{"compound": "Pd₅ZnAl₄", "space_group": "P4/mmm, no. 123", "method": "r²SCAN", "R at λ = 450 nm [%]": 20, "R at λ = 550 nm [%]": 62, "R at λ = 633 nm [%]": 85, "R at λ = 650 nm [%]": 88}
{"compound": "Sr₂InSn₅", "space_group": "Immm, no. 71", "method": "r²SCAN", "R at λ = 450 nm [%]": 73, "R at λ = 550 nm [%]": 79, "R at λ = 633 nm [%]": 81, "R at λ = 650 nm [%]": 81}